[r²SCAN] orthorhombic Al9 Ca3 Pd2 in Immm, orthorhombic: K0 = 73 GPa